{"formula": "zincblende SiC", "case": "Ga(Si) center, 3C polytype, charge 0, spin 1/2, about C3v symmetry, nucleus: C with 3 Si at 1.86 Å and 1 Ga at 2.11 Å, with the most spin", "xc": "r2SCAN on HSE06 geometries", "remark": "in a test radical the isotropic part was over 25% off the all-electron value", "A_iso(¹³C) [MHz]": 33.4, "¹³C anisotropic hyperfine parameter b (A∥ = a + 2b) [MHz]": 23.3}